Computed values

formula & case & theory & remark & quadrupole coupling eQVzz/h of ²⁷Al [MHz] & net spin on the atom (in its Voronoi cell) [electrons] \\
\hline
AlN & vacancy–Sc complex (VN–ScAl), charge -2, spin 1/2, about C1 symmetry, nucleus: Al with 3 N at 1.95 to 1.98 Å, 2.77 Å from the atom with the most spin & PBEsol on HSE06 geometries & - & -5.03 & 0.164 \\
corundum (Al₂O₃) & Ca–C complex (CaAl–CAl), charge +1, spin 1/2, about C1 symmetry, nucleus: Al with 6 O at 1.80 to 2.00 Å, 1.8 Å from the atom with the most spin & DD-PBE0 on HSE06 geometries & a lower, rearranged state exists & -5.77 & -0.003 \\